According to ωB97X-D3(BJ), gaseous MoS3 (name: molybdenum trisulfide) has a Hirshfeld charge on the Mo atom of 0.63 e and a Hirshfeld charge on each S atom of -0.21 e. According to ωB97X-D3(BJ), gaseous MoCl3(OMe) (name: trichloro(methoxo)molybdenum) has a Hirshfeld charge on the Mo atom of 0.69 e, a least positive Hirshfeld charge on one Cl atom of -0.20 e, a most positive Hirshfeld charge on one Cl atom of -0.19 e, a Hirshfeld charge on the methoxo ligand of -0.09 e, a Hirshfeld spin population on the Mo atom of 1.55 and a lowest Hirshfeld spin population on one Cl atom of 0.10. At the ωB97X-D3(BJ) level, gaseous MoO2(acac)2⁻ (doublet, anion of: bis(acetylacetonato)dioxomolybdenum) shows a Hirshfeld charge on the Mo atom of 0.76 e, a Hirshfeld charge on each lone O on the central Mo of -0.48 e, a Hirshfeld charge on each acetylacetonato ligand of -0.40 e, a Hirshfeld spin population on the Mo atom of 0.71, a Hirshfeld spin population on each lone O on the central Mo of 0.08 and a Hirshfeld spin population on each acetylacetonato ligand of 0.06. According to ωB97X-D3(BJ), gaseous MoO(acac)⁺ (triplet, cation of: (acetylacetonato)oxomolybdenum) has a Hirshfeld charge on the Mo atom of 1.07 e, a Hirshfeld charge on the lone O on the central Mo of -0.26 e, a Hirshfeld charge on the acetylacetonato ligand of 0.20 e, a Hirshfeld spin population on the Mo atom of 1.91, a Hirshfeld spin population on the lone O on the central Mo of -0.06 and a Hirshfeld spin population on the acetylacetonato ligand of 0.15. According to ωB97X-D3(BJ), gaseous MoCl4(OH)⁻ (triplet, anion of: tetrachloro(hydroxo)molybdenum) has a Hirshfeld charge on the Mo atom of 0.56 e, a least positive Hirshfeld charge on one Cl atom of -0.41 e, a most positive Hirshfeld charge on one Cl atom of -0.28 e, a Hirshfeld charge on the hydroxo ligand of -0.20 e, a Hirshfeld spin population on the Mo atom of 1.65 and a lowest Hirshfeld spin population on one Cl atom of 0.06. According to ωB97X-D3(BJ), gaseous MoCl (name: molybdenum monochloride) has a Hirshfeld charge on the Mo atom of 0.32 e, a Hirshfeld charge on the Cl atom of -0.32 e, a Hirshfeld spin population on the Mo atom of 4.85 and a Hirshfeld spin population on the Cl atom of 0.15. According to ωB97X-D3(BJ), gaseous Mo(CO)4(PMe3)⁺ (doublet, cation of: tetracarbonyl(trimethylphosphine)molybdenum) has a Hirshfeld charge on the Mo atom of 0.38 e, a least positive Hirshfeld charge on one carbonyl ligand of 0.02 e, a most positive Hirshfeld charge on one carbonyl ligand of 0.10 e, a Hirshfeld charge on the trimethylphosphine ligand of 0.43 e, a Hirshfeld spin population on the Mo atom of 0.73 and a lowest Hirshfeld spin population on one carbonyl ligand of 0.00. According to ωB97X-D3(BJ), gaseous Mo(PhEt)(CO) (name: carbonyl(ethylbenzene)molybdenum) has a Hirshfeld charge on the Mo atom of 0.38 e, a Hirshfeld charge on the ethylbenzene ligand of -0.20 e and a Hirshfeld charge on the carbonyl ligand of -0.18 e. According to ωB97X-D3(BJ), gaseous MoO2Cl(OH)⁻ (doublet, anion of: chloro(hydroxo)dioxomolybdenum) has a Hirshfeld charge on the Mo atom of 0.69 e, a Hirshfeld charge on each lone O on the central Mo of -0.48 e, a Hirshfeld charge on the Cl atom of -0.39 e, a Hirshfeld charge on the hydroxo ligand of -0.33 e, a Hirshfeld spin population on the Mo atom of 0.82 and a Hirshfeld spin population on each lone O on the central Mo of 0.03. At the ωB97X-D3(BJ) level, gaseous Mo(C4H6)(CO)3 (name: (butadiene)tricarbonylmolybdenum) shows a Hirshfeld charge on the Mo atom of 0.33 e, a Hirshfeld charge on the butadiene ligand of -0.03 e, a least positive Hirshfeld charge on one carbonyl ligand of -0.16 e and a most positive Hirshfeld charge on one carbonyl ligand of -0.07 e. According to ωB97X-D3(BJ), gaseous Mo(NH2)⁻ (quintet, anion of: amidomolybdenum) has a Hirshfeld charge on the Mo atom of -0.62 e, a Hirshfeld charge on the amido ligand of -0.38 e, a Hirshfeld spin population on the Mo atom of 3.89 and a Hirshfeld spin population on the amido ligand of 0.11. At the ωB97X-D3(BJ) level, gaseous MoCl5(NCO)⁻ (doublet, anion of: pentachloro(isocyanato)molybdenum) shows a Hirshfeld charge on the Mo atom of 0.68 e, a least positive Hirshfeld charge on one Cl atom of -0.28 e, a most positive Hirshfeld charge on one Cl atom of -0.23 e, a Hirshfeld charge on the isocyanato ligand of -0.33 e, a Hirshfeld spin population on the Mo atom of 0.80 and a lowest Hirshfeld spin population on one Cl atom of -0.01. According to ωB97X-D3(BJ), gaseous Mo(CO)4(SMe2)⁺ (doublet, cation of: tetracarbonyl(dimethyl sulfide)molybdenum) has a Hirshfeld charge on the Mo atom of 0.39 e, a least positive Hirshfeld charge on one carbonyl ligand of 0.03 e, a most positive Hirshfeld charge on one carbonyl ligand of 0.10 e, a Hirshfeld charge on the dimethyl sulfide ligand of 0.39 e, a Hirshfeld spin population on the Mo atom of 0.70 and a lowest Hirshfeld spin population on one carbonyl ligand of 0.00. According to ωB97X-D3(BJ), gaseous Mo(iPrCp)H2⁻ (quintet, anion of: dihydrido(isopropylcyclopentadienyl)molybdenum) (remark: a ground state's spin is unsure) has a Hirshfeld charge on the Mo atom of 0.07 e, a Hirshfeld charge on the isopropylcyclopentadienyl ligand of -0.54 e, a Hirshfeld charge on each lone H on the central Mo of -0.27 e, a Hirshfeld spin population on the Mo atom of 3.52, a Hirshfeld spin population on the isopropylcyclopentadienyl ligand of 0.38 and a Hirshfeld spin population on each lone H on the central Mo of 0.05. At the ωB97X-D3(BJ) level, gaseous Mo(NtBu)2(NH2)⁻ (singlet, anion of: amidobis(tert-butylimido)molybdenum) shows a Hirshfeld charge on the Mo atom of 0.31 e, a Hirshfeld charge on each tert-butylimido ligand of -0.52 e and a Hirshfeld charge on the amido ligand of -0.27 e. According to ωB97X-D3(BJ), gaseous MoMe(CO)2⁺ (triplet, cation of: dicarbonyl(methyl)molybdenum) has a Hirshfeld charge on the Mo atom of 0.79 e, a Hirshfeld charge on the methyl ligand of 0.01 e, a Hirshfeld charge on each carbonyl ligand of 0.10 e, a Hirshfeld spin population on the Mo atom of 1.67, a Hirshfeld spin population on the methyl ligand of 0.09 and a Hirshfeld spin population on each carbonyl ligand of 0.12.